At the PBE0-D3(BJ)//ωB97X-D3(BJ) level, the gas-phase dissociative ionization e⁻ + Zr(OEt)3 → Zr(OEt)2 + OEt⁺ (rearranged) + 2 e⁻ (remark: not checked against measurements; a ground state's spin is unsure) shows a thermochemical threshold energy at 0 K of 11.43 eV.

According to B2GP-PLYP-D3(BJ)//ωB97X-D3(BJ), the gas-phase dissociative ionization e⁻ + dmae → CH2NMe2 + HCHO⁺ + 2 e⁻ (parent molecule: 2-dimethylaminoethoxyl radical) (remark: not checked against measurements) has a thermochemical threshold energy at 0 K of 10.87 eV.

According to B2GP-PLYP-D3(BJ)//ωB97X-D3(BJ), the gas-phase dissociative electron attachment e⁻ + GeH(NMe2) → GeH⁻ + NMe2 (remark: not checked against measurements) has a thermochemical threshold energy at 0 K of 2.32 eV.

According to r2SCAN-D4//ωB97X-D3(BJ), dissociative electron capture by gaseous ReBr3 to give ReBr2 + Br⁻ (remark: not checked against measurements) has a thermochemical threshold energy at 0 K of -0.38 eV.

According to CCSD(T)//ωB97X-D3(BJ), the reaction Rh(CO)3(g) + e⁻ → Rh(CO)2⁻(g) + CO⁺(g) + e⁻ (remark: not checked against measurements) has a thermochemical threshold energy at 0 K of 13.13 eV.

According to r2SCAN-D4//ωB97X-D3(BJ), the dissociative (e,2e) reaction of gas-phase HfCl2(NH2)2 leading to neutral HfCl(NH2)2 and the Cl⁺ ion (remark: not checked against measurements) has a thermochemical threshold energy at 0 K of 18.38 eV.

According to PBE0-D3(BJ)//ωB97X-D3(BJ), the gas-phase dissociative electron attachment e⁻ + Mn(OAc)2 → Mn(OAc) + OAc⁻ (remark: not checked against measurements) has a thermochemical threshold energy at 0 K of 1.59 eV.

According to CCSD(T)//ωB97X-D3(BJ), dissociative electron ionisation of isolated W(CO)(PH3) (products: W(CO), PH3⁺, 2 e⁻) (remark: not checked against measurements; a ground state's spin is unsure) has a thermochemical threshold energy at 0 K of 11.26 eV.

According to PBE0-D3(BJ)//ωB97X-D3(BJ), the gas-phase dissociative electron attachment e⁻ + GeMe3(dmae) → GeMe3 + dmae⁻ (dmae: 2-dimethylaminoethoxo) (remark: not checked against measurements) has a thermochemical threshold energy at 0 K of 2.16 eV.

At the PBE0-D3(BJ)//ωB97X-D3(BJ) level, the gas-phase ion-pair formation e⁻ + AlMe3(CO) → AlMe2(CO)⁺ + CH3⁻ + e⁻ (remark: not checked against measurements) shows a thermochemical threshold energy at 0 K of 9.26 eV.

At the B2GP-PLYP-D3(BJ)//ωB97X-D3(BJ) level, the gas-phase ion-pair formation e⁻ + Al(OH2) → Al⁻ + H2O⁺ + e⁻ (remark: not checked against measurements; a structure keeps a stray imaginary mode; the neutral has a lower form) shows a thermochemical threshold energy at 0 K of 12.48 eV.

According to ωB97M-V//ωB97X-D3(BJ), the gas-phase dissociative ionization e⁻ + SiMe2(OH) → SiMe2 + OH⁺ + 2 e⁻ (remark: not checked against measurements) has a thermochemical threshold energy at 0 K of 17.15 eV.

At the r2SCAN-D4//ωB97X-D3(BJ) level, dissociative electron attachment to gas-phase OAc yielding CH3CO⁻ + O (parent molecule: the neutral radical of the acetato ligand) (remark: not checked against measurements) shows a thermochemical threshold energy at 0 K of 4.45 eV.

At the PBE0-D3(BJ)//ωB97X-D3(BJ) level, the gas-phase dissociative ionization e⁻ + Al(CF3) → Al + CF3⁺ + 2 e⁻ (remark: not checked against measurements) shows a thermochemical threshold energy at 0 K of 11.93 eV.

At the B2GP-PLYP-D3(BJ)//ωB97X-D3(BJ) level, the electron-induced dipolar dissociation of gaseous WHCl5 into H⁻ and WCl5⁺ (remark: not checked against measurements) shows a thermochemical threshold energy at 0 K of 9.22 eV.

According to r2SCAN-D4//ωB97X-D3(BJ), the gas-phase ion-pair formation e⁻ + GaMe2(OCH2CF3) → GaMe2⁺ + OCH2CF3⁻ + e⁻ (remark: not checked against measurements) has a thermochemical threshold energy at 0 K of 7.74 eV.

At the CCSD(T)//ωB97X-D3(BJ) level, the gas-phase dissociative ionization e⁻ + SiEtCl → SiCl + C2H5⁺ + 2 e⁻ (remark: not checked against measurements) shows a thermochemical threshold energy at 0 K of 11.05 eV.

According to B2GP-PLYP-D3(BJ)//ωB97X-D3(BJ), the gas-phase electron-impact dissociative ionization e + NbOBr → NbO⁺ + Br + 2e (remark: not checked against measurements) has a thermochemical threshold energy at 0 K of 11.04 eV.

According to ωB97M-V//ωB97X-D3(BJ), the gas-phase dissociative ionization e⁻ + IrCp(NMe3) → Ir(NMe3) + Cp⁺ + 2 e⁻ (remark: not checked against measurements) has a thermochemical threshold energy at 0 K of 11.77 eV.

At the PBE0-D3(BJ)//ωB97X-D3(BJ) level, the electron-induced dipolar dissociation of gaseous SnCl4(OH2) into Cl⁻ and SnCl3(OH2)⁺ (remark: not checked against measurements) shows a thermochemical threshold energy at 0 K of 7.27 eV.

At the B2GP-PLYP-D3(BJ)//ωB97X-D3(BJ) level, the gas-phase dissociative ionization e⁻ + SiCl2(NEtMe) → SiCl(NEtMe) + Cl⁺ + 2 e⁻ (remark: not checked against measurements) shows a thermochemical threshold energy at 0 K of 15.56 eV.

At the B2GP-PLYP-D3(BJ)//ωB97X-D3(BJ) level, the dissociative (e,2e) reaction of gas-phase LaOF leading to neutral LaO and the F⁺ ion (remark: not checked against measurements) shows a thermochemical threshold energy at 0 K of 23.40 eV.

According to PBE0-D3(BJ)//ωB97X-D3(BJ), the electron-induced dipolar dissociation of gaseous CFI into F⁻ and CI⁺ (remark: not checked against measurements) has a thermochemical threshold energy at 0 K of 10.40 eV.

According to ωB97M-V//ωB97X-D3(BJ), the reaction Ni(CO)(PF3)(g) + e⁻ → Ni(PF3)⁻(g) + CO⁺(g) + e⁻ (remark: not checked against measurements) has a thermochemical threshold energy at 0 K of 15.23 eV.

At the ωB97M-V//ωB97X-D3(BJ) level, the gas-phase dissociative ionization e⁻ + AlMe2(dmae) → AlMe(dmae)⁺ + CH3 + 2 e⁻ (dmae: 2-dimethylaminoethoxo) (remark: not checked against measurements) shows a thermochemical threshold energy at 0 K of 8.57 eV.

At the PBE0-D3(BJ)//ωB97X-D3(BJ) level, dissociative electron attachment to gas-phase SnHI yielding SnH⁻ + I (remark: not checked against measurements) shows a thermochemical threshold energy at 0 K of 1.54 eV.

According to ωB97M-V//ωB97X-D3(BJ), the gas-phase dissociative electron attachment e⁻ + InH(NEtMe) → InH + NEtMe⁻ (remark: not checked against measurements) has a thermochemical threshold energy at 0 K of 0.48 eV.

At the r2SCAN-D4//ωB97X-D3(BJ) level, the gas-phase dissociative ionization e⁻ + AlH2I → AlHI + H⁺ + 2 e⁻ (remark: not checked against measurements) shows a thermochemical threshold energy at 0 K of 16.91 eV.

According to B2GP-PLYP-D3(BJ)//ωB97X-D3(BJ), the gas-phase dissociative electron attachment e⁻ + IrCp(CO)(PH3) → IrCp(PH3)⁻ + CO (remark: not checked against measurements) has a thermochemical threshold energy at 0 K of 2.29 eV.

At the B2GP-PLYP-D3(BJ)//ωB97X-D3(BJ) level, the gas-phase dissociative electron attachment e⁻ + Co(MeCp)(CO)2 → Co(CO)2⁻ + MeCp (remark: not checked against measurements; the double hybrid and the other functionals disagree; a ground state's spin is unsure) shows a thermochemical threshold energy at 0 K of 4.32 eV.

According to CCSD(T)//ωB97X-D3(BJ), the gas-phase dissociative electron attachment e⁻ + InH3(NCMe) → InH2(NCMe) + H⁻ (NCMe: acetonitrile) (remark: not checked against measurements) has a thermochemical threshold energy at 0 K of 2.43 eV.

At the CCSD(T)//ωB97X-D3(BJ) level, the gas-phase dissociative ionization e⁻ + Al(SH)3 → Al(SH)2 + SH⁺ + 2 e⁻ (remark: not checked against measurements) shows a thermochemical threshold energy at 0 K of 14.32 eV.